First-principles data

With r2SCAN molecular dynamics, we obtain for the recoil ejection of HfF from the surface of fluorinated monoclinic HfO2(001), with 7.6 bridging F per nm², then modified (O replaced by 2 F: 0.9 per nm²) (kick along the outward normal to the group HfF as a whole, which has 3 Hf-O and 3 Hf-F bonds to the surface and whose Hf lies 1.70 Å below the highest atom, 1.06 nm² cell at 0 K, one trajectory after a recoil of 16.03 eV, the departing fragment being the kicked atoms with any ligands that hung on them, less any that have broken away) (remark: may be off, as the trajectory didn't conserve energy well) a surface-normal kinetic energy of the escaping fragment at 14.47 fs of 14.50 eV, a surface-normal kinetic energy of the escaping fragment at 26.7 fs of 12.53 eV, a surface-normal kinetic energy of the escaping fragment at 41.57 fs of 9.97 eV, a surface-normal kinetic energy of the escaping fragment at 59 fs of 7.00 eV, a surface-normal kinetic energy of the escaping fragment at 82.78 fs of 4.40 eV and a surface-normal kinetic energy of the escaping fragment at 107.59 fs of 2.76 eV.